{"formula": "Bi3SbO7", "sg": "P-1", "case": "holes", "xc": "HSE06 + SOC", "Seebeck coefficient at 300 K (doping 1e+18 per cm³) [μV/K]": 695, "Seebeck coefficient at 300 K (doping 1e+19 per cm³) [μV/K]": 496, "Seebeck coefficient at 300 K (doping 1e+20 per cm³) [μV/K]": 299, "Seebeck coefficient at 300 K (doping 1e+21 per cm³) [μV/K]": 108}